When a (10-10)-oriented film of La6AlSb2 (approximately 7 Å thick, indexed in the ordered unit cell, with Lu on the outermost La sites) is calculated with DFT-HSE06 (remark: doubtful), the D(E) averaged from about 0.2 eV below to about 0.2 eV above E_F is 1.202 states/eV per atom.
We ran WC on the (100) surface of SrCuCrAs2 [I-4m2] (6.0 Å slab) and found that its net spin moment is 0.56 μB/atom.
When the (100) surface of Rb3NiO2 [P42/mnm] (6.2 Å film) is calculated with DFT-HSE06, the largest local magnetic moment (spin contribution) is 0.927 μ_B.
When a Ge substitutional on Al in MnFe2Al [I4/mmm] (1 in every 8 substituted) is calculated with DFT-PBEsol (remark: doubtful), the total spin moment m_s of the cell is 0.474 μ_B and the largest local magnetic moment (spin contribution) is 2.267 μ_B.
We ran DFT-r2SCAN on a Nb substitutional on Mn in L10 PtMn (1 in every 16 substituted) and found that its spin polarization ratio near the Fermi energy is -11.20 %, its total spin moment m_s of the cell is 4.796 μ_B and its largest local magnetic moment (spin contribution) is 4.155 μ_B.
We ran MACE-MPA-0 (machine-learned potential) on Sr2PdNi3As4 [P-4m2] and found that its heat of formation is -0.68 eV atom⁻¹.
We ran LAK on aluminum trichloride [R-3] (remark: doubtful: it includes the strain energy of another functional's geometry) and found that its heat of formation is -1.81 eV atom⁻¹. In the lab, AlCl3 (C2/m) shows a formation enthalpy of -167.4 kcal/mol (298 K).
When a Sb substitutional on Te (site 4 of 4) in Pb4SnSTe4 [Cm] (1 in every 12 substituted) is calculated with vdW-DF2, the ΔE_sub is 1.44 eV.
We ran DFT-r2SCAN on the (11-20) surface of SrAs [P-6m2] (9.6 Å slab) and found that its surface energy γ is 0.83 J/m^2.
When the (10-10) surface of PdFeTe2 [P-3m1] (10.3 Å slab) is calculated with DFT-r2SCAN, the mean nearest-neighbour (NN) spacing is 2.727 angstrom, the slab thickness d between the centres of the outermost atoms is 9.772 angstrom and the minimum atomic pair distance r_min is 2.698 angstrom.
We ran DFT-HSE06 on Ru8Si3Ge9 [P1] (remark: doubtful: it includes the strain energy of another functional's geometry) and found that its ΔH_mix relative to Ru2Ge3 (P-4c2) and Ru2Si3 (P-4c2) is 12.54 meV atom⁻¹.
We ran DFT-PBEsol on Be3Cd12As2Se13 [I-4] (far configuration) (remark: doubtful) and found that its total spin moment m_s of the cell is 0.360 μ_B, its largest local magnetic moment (spin contribution) is 0.044 μ_B and its defect pairing energy (negative when pairing is favourable) is -0.143 eV.